formula, space group, case, functional, remark, result
Br2 Cs1 K1 O8, R-3m, -, SevenNet-l3i5 (machine-learned potential), -, E_form -0.41 eV atom⁻¹
Zr2TiSe6 (zirconium titanium selenide), P-31m, "atomically thin sheet, thickness 1 layer", rev-vdW-DF2, -, CBM depth below vacuum 5.42 eV
Al16 Mo1 Ta2 Ti4 W1, Pm, -, LDA, doubtful: it includes the strain energy of another functional's geometry, E_form -0.29 eV atom⁻¹
C1 Hf4 N4 Nb1, R3m, -, r2SCAN-L, -, DOS within ~0.4 eV of E_F 0.327 states/eV per atom
P2 Si1, -, "substitutional Ge impurity at the P site (site 2 of 4) in a sheet, 1 in every 32 substituted", r²SCAN, -, ionization potential (IP) 5.66 eV
Ir3Sn4 intermetallic, R-3m, "(10-11)-oriented surface, t_film = 10.7 Å", HISS, doubtful: it includes the strain energy of another functional's geometry, surface energy γ 1.24 J/m2
WMoSSe3, Pmc21, -, rVV10, without LO-TO splitting, highest Γ-point phonon frequency 383 cm⁻¹
HfFeGe (hafnium iron germanide), I4/mmm, -, BEEF-vdW, -, DOS within ~0.2 eV of E_F 0.605 states/eV per atom; DOS spin polarization near E_F -2.73 %; largest local magnetic moment (spin contribution) 2.178 μB
HfTa2Nb2 intermetallic, R-3m, "(0001)-oriented surface, t_film = 9.5 Å", r2SCAN+SOC, doubtful: it includes the strain energy of another functional's geometry, surface energy γ 2.75 J/m2
Ag2 Al2 S1 Se3, C2, -, GW (G0W0@r2SCAN), -, calculated VBM–CBM gap 2.64 eV
full-Heusler LiRhGa2, -, "substitutional Pd impurity at the Rh site, 1 in every 8 substituted", LDA, -, DOS within ~0.4 eV of E_F 0.360 states/eV per atom
MgAg8Sn2 intermetallic, P-1, "neutral Ag-site vacancy (site 1 of 4), 33-atom simulation cell", HISS, -, DOS within ~0.4 eV of E_F 0.236 states/eV per atom
HfCrAl6 intermetallic, P4/mmm, "substitutional Mo impurity at the Cr site, 1 in every 4 substituted", HSE06, -, DOS within ~0.4 eV of E_F 0.237 states/eV per atom; DOS spin polarization near E_F -28.32 %; total magnetic moment per cell 9.294 μB; largest local magnetic moment (spin contribution) 3.518 μB
Y2AgCu4Ga3 intermetallic, P-4m2, "neutral Y-site vacancy, 30-site supercell, all Δμ = 0 relative to the elemental phases", PET-OMat-S (machine-learned potential), -, formation energy 3.52 eV
Li2AlGaSe4 (lithium aluminum gallium selenide), Pc, -, r²SCAN, -, volume 23.2 Å^3/atom
NbWGe4 (niobium tungsten germanide), C2/m, "(110)-oriented surface, t_film = 9.3 Å", PBEsol, -, DOS within ~0.2 eV of E_F 0.544 states/eV per atom
C4 La1 N8 Rb1 Si1, I-4, "neutral C-site vacancy, 30-atom simulation cell", TASK, -, total magnetic moment per cell 2 μB; largest local magnetic moment (spin contribution) 0.953 μB
Au1 C2 Nb4 Si1, P-6m2, -, HSE06, -, DOS within ~0.2 eV of E_F 0.355 states/eV per atom
HfPo, P63/mmc, "(11-20) surface, 7.4 Å film", HSE06, doubtful: it includes the strain energy of another functional's geometry, surface energy γ 0.60 J/m2
BaPtGa3 intermetallic, I4mm, "(100)-oriented surface, t_film = 6.7 Å", PBEsol, -, WF 3.53 eV
Ca4Pd3Cu intermetallic, Pmm2, -, r²SCAN, -, calculated VBM–CBM gap 0.00 eV
IrCo intermetallic, P-3m1, -, PBEsol, -, magnetic moment 0.82 μB/atom
Zr2Ru3PdSi3 (zirconium ruthenium palladium silicide), Amm2, -, r²SCAN, -, DOS within ~0.2 eV of E_F 0.636 states/eV per atom
YCuS2, P3m1, "(11-20) surface, 7.7 Å film", HSE06, -, CBM depth below vacuum 2.50 eV